DFT results

- La2S2Se [Immm]: optB88-vdW (remark: doubtful) hole effective mass mh* harmonically averaged over directions 0.922 m_0
- AlCu2InNb8 [P422]: MACE-MPA-0 (machine-learned potential) G_Hill 33.69 GPa, Young's modulus (Voigt–Reuss–Hill average) 94.42 GPa, highest Gamma-point phonon wavenumber of the calculated cell 323.0 1/cm, formation energy referenced to the I422 phases of Nb4CuIn and Nb4CuAl -8.814 meV atom⁻¹, νH 0.401, polycrystalline longitudinal elastic wave velocity vl 5.053 km/s
- SeTeTi [P3m1], at the lattice parameters of MnSeTe: r2SCAN+rVV10 density of states N(E) averaged over approximately EF ± 0.2 eV 0.386 states/eV per atom, Fermi velocity averaged over the Fermi surface 2.630 10⁵ m/s
- Cd2SnGeN4 [I-4], on the lattice of Zn2SnGeN4: B3LYP calculated bandgap energy 2.16 eV